Simulation summary

According to r²SCAN+rVV10, BaAs [P-62m] has a √⟨u²⟩ per Cartesian component for Ba at 298 K of 0.109 Å and a √⟨u²⟩ per Cartesian component for As at 298 K of 0.115 Å. According to DFT (r2SCAN), LaCO [C2/m] has a √⟨u²⟩ per Cartesian component for La at 298 K of 0.076 Å, a √⟨u²⟩ per Cartesian component for C at 298 K of 0.112 Å and a √⟨u²⟩ per Cartesian component for O at 298 K of 0.091 Å. According to DFT (r2SCAN), perovskite SrHfS3 [Pnma] has a √⟨u²⟩ per Cartesian component for Sr at 298 K of 0.109 Å, a √⟨u²⟩ per Cartesian component for Hf at 298 K of 0.082 Å and a √⟨u²⟩ per Cartesian component for S at 298 K of 0.097 Å. According to r²SCAN+rVV10, LuOBr [P4/nmm] has a √⟨u²⟩ per Cartesian component for Lu at 298 K of 0.080 Å, a √⟨u²⟩ per Cartesian component for O at 298 K of 0.084 Å and a √⟨u²⟩ per Cartesian component for Br at 298 K of 0.116 Å. According to DFT (r2SCAN), Ga3AlO6 [P-1] has a √⟨u²⟩ per Cartesian component for Ga at 298 K of 0.062 Å, a √⟨u²⟩ per Cartesian component for Al at 298 K of 0.062 Å and a √⟨u²⟩ per Cartesian component for O at 298 K of 0.070 Å. According to r²SCAN+rVV10, TaOI2 [C2/m] has a √⟨u²⟩ per Cartesian component for Ta at 298 K of 0.083 Å, a √⟨u²⟩ per Cartesian component for O at 298 K of 0.100 Å and a √⟨u²⟩ per Cartesian component for I at 298 K of 0.103 Å. At the DFT (r2SCAN) level, YZnPO [R-3m] shows a √⟨u²⟩ per Cartesian component for Y at 298 K of 0.069 Å, a √⟨u²⟩ per Cartesian component for Zn at 298 K of 0.092 Å, a √⟨u²⟩ per Cartesian component for P at 298 K of 0.077 Å and a √⟨u²⟩ per Cartesian component for O at 298 K of 0.078 Å. According to DFT (r2SCAN), ThCr2Si2-type YIr2Si2 has a √⟨u²⟩ per Cartesian component for Y at 298 K of 0.071 Å, a √⟨u²⟩ per Cartesian component for Ir at 298 K of 0.055 Å and a √⟨u²⟩ per Cartesian component for Si at 298 K of 0.062 Å. According to r²SCAN+rVV10, CaAl4Te7 [Pmn2_1] has a √⟨u²⟩ per Cartesian component for Ca at 298 K of 0.157 Å, a √⟨u²⟩ per Cartesian component for Al at 298 K of 0.122 Å and a √⟨u²⟩ per Cartesian component for Te at 298 K of 0.126 Å. At the DFT (r2SCAN) level, InSi23 [Pm-3n] shows a √⟨u²⟩ per Cartesian component for In at 298 K of 0.133 Å and a √⟨u²⟩ per Cartesian component for Si at 298 K of 0.079 Å. At the r²SCAN+rVV10 level, Sn4As3 [R-3m] shows a √⟨u²⟩ per Cartesian component for Sn at 298 K of 0.108 Å and a √⟨u²⟩ per Cartesian component for As at 298 K of 0.098 Å. At the DFT (r2SCAN) level, Cu6TiMoSe8 [P-42m] shows a √⟨u²⟩ per Cartesian component for Cu at 298 K of 0.118 Å, a √⟨u²⟩ per Cartesian component for Ti at 298 K of 0.086 Å, a √⟨u²⟩ per Cartesian component for Mo at 298 K of 0.082 Å and a √⟨u²⟩ per Cartesian component for Se at 298 K of 0.102 Å. According to r²SCAN+U, ScMoO4 [Pbcn] has a √⟨u²⟩ per Cartesian component for Sc at 298 K of 0.074 Å, a √⟨u²⟩ per Cartesian component for Mo at 298 K of 0.057 Å and a √⟨u²⟩ per Cartesian component for O at 298 K of 0.076 Å. According to r²SCAN+rVV10, SrYAgTe3 [Pnma] has a √⟨u²⟩ per Cartesian component for Ag at 298 K of 0.140 Å, a √⟨u²⟩ per Cartesian component for Sr at 298 K of 0.123 Å, a √⟨u²⟩ per Cartesian component for Y at 298 K of 0.104 Å and a √⟨u²⟩ per Cartesian component for Te at 298 K of 0.108 Å. At the r²SCAN+U level, Mg14ZnNiO16 [Pmmm] shows a √⟨u²⟩ per Cartesian component for Mg at 298 K of 0.063 Å, a √⟨u²⟩ per Cartesian component for Zn at 298 K of 0.066 Å, a √⟨u²⟩ per Cartesian component for Ni at 298 K of 0.058 Å and a √⟨u²⟩ per Cartesian component for O at 298 K of 0.063 Å. At the r²SCAN+U level, CoAl4B2O10 [P2_1/c] shows a √⟨u²⟩ per Cartesian component for Co at 298 K of 0.061 Å, a √⟨u²⟩ per Cartesian component for Al at 298 K of 0.055 Å, a √⟨u²⟩ per Cartesian component for B at 298 K of 0.057 Å and a √⟨u²⟩ per Cartesian component for O at 298 K of 0.059 Å. At the r²SCAN+U level, Mg2NiO3 [Immm] shows a √⟨u²⟩ per Cartesian component for Mg at 298 K of 0.063 Å, a √⟨u²⟩ per Cartesian component for Ni at 298 K of 0.058 Å and a √⟨u²⟩ per Cartesian component for O at 298 K of 0.063 Å. At the DFT (r2SCAN) level, VCr2Ga [Ama2] shows a √⟨u²⟩ per Cartesian component for V at 298 K of 0.069 Å, a √⟨u²⟩ per Cartesian component for Cr at 298 K of 0.071 Å and a √⟨u²⟩ per Cartesian component for Ga at 298 K of 0.070 Å. According to DFT (r2SCAN), Ba2ZnRhO6 [Fm-3m] has a √⟨u²⟩ per Cartesian component for Ba at 298 K of 0.075 Å, a √⟨u²⟩ per Cartesian component for Zn at 298 K of 0.077 Å, a √⟨u²⟩ per Cartesian component for Rh at 298 K of 0.056 Å and a √⟨u²⟩ per Cartesian component for O at 298 K of 0.089 Å. According to r²SCAN+rVV10, Cs2NaBi [P6_3/mmc] has a √⟨u²⟩ per Cartesian component for Cs at 298 K of 0.180 Å, a √⟨u²⟩ per Cartesian component for Na at 298 K of 0.191 Å and a √⟨u²⟩ per Cartesian component for Bi at 298 K of 0.150 Å. According to DFT (r2SCAN), Ba2GaTaO6 [Fm-3m] has a √⟨u²⟩ per Cartesian component for Ba at 298 K of 0.069 Å, a √⟨u²⟩ per Cartesian component for Ga at 298 K of 0.062 Å, a √⟨u²⟩ per Cartesian component for Ta at 298 K of 0.052 Å and a √⟨u²⟩ per Cartesian component for O at 298 K of 0.075 Å. At the DFT (r2SCAN) level, PbZrO4 [I41md] shows a √⟨u²⟩ per Cartesian component for Pb at 298 K of 0.067 Å, a √⟨u²⟩ per Cartesian component for Zr at 298 K of 0.072 Å and a √⟨u²⟩ per Cartesian component for O at 298 K of 0.087 Å. At the r²SCAN+rVV10 level, Ba3Zn2P4 [C2/m] shows a √⟨u²⟩ per Cartesian component for Ba at 298 K of 0.098 Å, a √⟨u²⟩ per Cartesian component for Zn at 298 K of 0.102 Å and a √⟨u²⟩ per Cartesian component for P at 298 K of 0.097 Å. According to DFT (r2SCAN), Heusler ScPd2Sn has a √⟨u²⟩ per Cartesian component for Sc at 298 K of 0.088 Å, a √⟨u²⟩ per Cartesian component for Pd at 298 K of 0.122 Å and a √⟨u²⟩ per Cartesian component for Sn at 298 K of 0.090 Å.